DFT results

Task: estimate the optB88-vdW//rev-vdW-DF2 result for the reaction Ru(cymene)(tmm)* → Ru(cymene)* + tmm* on Ru(0001) precovered with 7.5 CO per nm² (1.59 nm² cell, cymene: p-cymene, tmm: trimethylenemethane) (remark: the same calculation in rev-vdW-DF2 missed its lab check on clean surfaces' barriers; the path may rise further; only an estimate, as no saddle converged).
Answer: activation barrier from the adsorbed reactant 1.19 eV

Task: estimate the r²SCAN+rVV10//rev-vdW-DF2 result for the surface reaction Al(C<sub>2</sub>H<sub>5</sub>)F<sub>2</sub>_ads → AlF<sub>2</sub>_ads + C<sub>2</sub>H<sub>5</sub>_ads on NiAl(100), Al termination (remark: the same calculation in rev-vdW-DF2 missed its lab check).
Answer: activation barrier from the adsorbed reactant 0.57 eV and energy of the transition state relative to the gas-phase reactant -2.36 eV

Q: What does r²SCAN+rVV10//rev-vdW-DF2 give for the reaction Rh(CH2CHCH2)(CO)2* → Rh(CO)2* + CH2CHCH2* on Rh(211) precovered with 11.2 H per nm² (1.07 nm² cell) (remark: the same calculation in rev-vdW-DF2 missed its lab check on clean surfaces' barriers; the slab's lower magnetic state isn't used)?
A: The activation barrier from the adsorbed reactant is 0.54 eV and the energy of the transition state relative to the gas-phase reactant is -3.41 eV.

Q: What does optB88-vdW//rev-vdW-DF2 give for the reaction Cu(hfac)(cod)* → Cu(cyclo[CCH2CH2CHCHCH2CH2CH])(hfac)* + H* on Al-terminated θ-CuAl2(001) (cod: 1,5-cyclooctadiene, hfac: hexafluoroacetylacetonate) (remark: the same calculation in rev-vdW-DF2 missed its lab check; a bond is so stretched that an adsorbate may be little more than its pieces; a lower path, on which other bonds change too, may exist; it probably has a faster way to split)?
A: The activation barrier from the adsorbed reactant is 1.50 eV.

Q: What does rev-vdW-DF2 give for the reaction Ti(N(CH3)2)3(Cp)* → Ti(CH3NCH2)(N(CH3)2)2(Cp)* + H* on Si-terminated C54-TiSi2(111) precovered with 17.6 Ti per nm² (1.82 nm² cell) (remark: this method missed its lab check on clean surfaces' barriers; the program warned about an electronic state; an adsorbed state may be short-lived)?
A: The activation barrier from the adsorbed reactant is 0.31 eV.

Task: estimate the RPBE//rev-vdW-DF2 result for the reaction SiHCl3* → SiCl3* + H* on Ni-terminated δ-Ni2Si(100) (axes b < a < c) precovered with 5.7 Cl per nm² (1.05 nm² cell) (remark: the reactant is unbound in this method, so this means little).
Answer: activation barrier from the adsorbed reactant 0.22 eV

Q: What does rev-vdW-DF2 give for surface decomposition of SiHF<sub>2</sub>* to SiF<sub>2</sub>* + H* on the Si termination of Mo<sub>5</sub>Si<sub>3</sub>(110) (remark: this method missed its lab check)?
A: The activation barrier from the adsorbed reactant is 0.81 eV.

Q: What does RPBE//rev-vdW-DF2 give for the transformation of surface-bound Hf(NH<sub>3</sub>)Br<sub>4</sub> into surface-bound Hf(HBr)(NH<sub>2</sub>)Br<sub>3</sub> on the hafnium/nitrogen-terminated (100) face of HfN?
A: The activation barrier from the adsorbed reactant is 1.60 eV.

Q: What does RPBE//rev-vdW-DF2 give for the reaction Ir(C2H4)2(acac)* → Ir(C2H4)(acac)* + C2H4* on Ir(211) precovered with 2.2 Si per nm² (1.82 nm² cell, acac: acetylacetonate) (remark: an adsorbed state may be short-lived; only an estimate, as no saddle converged)?
A: The activation barrier from the adsorbed reactant is 0.66 eV.

Q: What does r²SCAN+rVV10//rev-vdW-DF2 give for the dissociation of Al(N(CH3)2)Cl2* into AlCl2* and N(CH3)2* on Al-terminated Ni2Al3(10-11) (remark: the same calculation in rev-vdW-DF2 missed its lab check)?
A: The activation barrier from the adsorbed reactant is 1.19 eV and the energy of the transition state relative to the gas-phase reactant is -1.84 eV.

Task: estimate the r²SCAN+rVV10//rev-vdW-DF2 result for the dissociation step *SiCl<sub>3</sub>N(CH<sub>3</sub>)<sub>2</sub> → *N(CH<sub>3</sub>)<sub>2</sub> + *SiCl<sub>3</sub> on the (110) facet of CoSi<sub>2</sub> terminated by both Co and Si (remark: the same calculation in rev-vdW-DF2 missed its lab check; DFT didn't follow the whole path).
Answer: activation barrier from the adsorbed reactant 0.62 eV and energy of the transition state relative to the gas-phase reactant -0.18 eV

Q: What does r²SCAN+rVV10//rev-vdW-DF2 give for scission of SiH<sub>3</sub>N(CH<sub>3</sub>)<sub>2</sub>* into N(CH<sub>3</sub>)<sub>2</sub>* and SiH<sub>3</sub>* on Si-terminated WSi<sub>2</sub> (112) in its tetragonal form, precovered with 18.5 W atoms per nm² (1.24 nm² cell) (remark: the same calculation in rev-vdW-DF2 missed its lab check on clean surfaces' barriers; a pose with a barely broken bond is lower; an adsorbed state may be short-lived; it may split as it lands; the barrier may be too high, as the path starts above the reactants' lowest state; the layer is metastable; further bonds break past the saddle)?
A: The activation barrier from the adsorbed reactant is 1.08 eV.

Q: What does r²SCAN+rVV10//rev-vdW-DF2 give for the reaction MoP* → Mo* + P* on Mo/N-terminated β-Mo2N(001) (remark: the same calculation in rev-vdW-DF2 missed its lab check)?
A: The activation barrier from the adsorbed reactant is 0.56 eV.

Q: What does r²SCAN+rVV10//rev-vdW-DF2 give for the splitting of adsorbed Al(C2H5)2Cp into adsorbed Al(C<sub>2</sub>H<sub>5</sub>)<sub>2</sub> and adsorbed cyclopentadienyl on Al/Sc-terminated Al<sub>3</sub>Sc(111) (remark: the same calculation in rev-vdW-DF2 missed its lab check; an adsorbate's ring lies on the surface, and has nearly left its metal)?
A: The activation barrier from the adsorbed reactant is 0.25 eV.

Task: estimate the r²SCAN+rVV10//rev-vdW-DF2 result for the reaction Si2Cl6* → SiCl2SiCl3* + Cl* on Si-terminated tetragonal MoSi2(112) precovered with 2.4 (CH3)3CN per nm² (1.65 nm² cell) (remark: the same calculation in rev-vdW-DF2 missed its lab check on clean surfaces' barriers; the barrier may be too low, as DFT didn't follow the whole path).
Answer: activation barrier from the adsorbed reactant 0.86 eV and energy of the transition state relative to the gas-phase reactant 0.33 eV

Task: estimate the RPBE//rev-vdW-DF2 result for CH<sub>3</sub>CHOH* → CH<sub>3</sub>COH* + H* on Pt(111).
Answer: activation barrier from the adsorbed reactant 0.55 eV

Task: estimate the rev-vdW-DF2 result for the reaction chd* → cyclo[CH2CHCHCHCHCH]* + H* on Al/Ru-terminated RuAl(110) (chd: 1,3-cyclohexadiene) (remark: this method missed its lab check).
Answer: activation barrier from the adsorbed reactant 0.17 eV and energy of the transition state relative to the gas-phase reactant -1.96 eV

Q: What does RPBE//rev-vdW-DF2 give for conversion of adsorbed Mo((CH<sub>3</sub>)<sub>3</sub>CN)2(N(CH<sub>3</sub>)<sub>2</sub>)2 into Mo((CH<sub>3</sub>)<sub>3</sub>CN)2(CH<sub>3</sub>NCH<sub>2</sub>)(N(CH<sub>3</sub>)<sub>2</sub>)* plus adsorbed H on Mo(321), CO precoverage 5.4 nm⁻² (1.67 nm² cell) (remark: the barrier may be far too high, as the path may not begin at the reactant's lowest pose; the reactant is unbound in this method, so this means little)?
A: The activation barrier from the adsorbed reactant is 1.24 eV.

Task: estimate the optB88-vdW//rev-vdW-DF2 result for the elementary step Si<sub>2</sub>Cl<sub>6</sub>* → SiCl<sub>2</sub>SiCl<sub>3</sub>* + Cl* on the Si termination of NbSi<sub>2</sub>(10-12) at 5.2 nm⁻² Br precoverage (1.53 nm² cell) (remark: the same calculation in rev-vdW-DF2 missed its lab check on clean surfaces' barriers; the surface itself rearranges; DFT didn't follow the whole path).
Answer: activation barrier from the adsorbed reactant 0.97 eV

Q: What does optB88-vdW//rev-vdW-DF2 give for the dissociation of adsorbed AlCl3 into adsorbed AlCl2 and Cl on CO-precovered Al/Co-terminated CoAl(110) (6.6 CO/nm²) (supercell area of 0.91 nm²) (remark: the same calculation in rev-vdW-DF2 missed its lab check on clean surfaces' barriers; the layer rearranges into a higher form than its reference, and a lower one may exist; the saddle has no imaginary mode on a rigid slab)?
A: The activation barrier from the adsorbed reactant is 1.15 eV.

Task: estimate the r²SCAN+rVV10//rev-vdW-DF2 result for the decomposition of chemisorbed or physisorbed HCN to surface-bound CH and N on Si/Ti-terminated Ti<sub>5</sub>Si<sub>3</sub>(0001) (remark: the same calculation in rev-vdW-DF2 missed its lab check; run without spin, with rev-vdW-DF2's change with spin added; the program warned about an electronic state).
Answer: activation barrier from the adsorbed reactant 1.64 eV and energy of the transition state relative to the gas-phase reactant -2.79 eV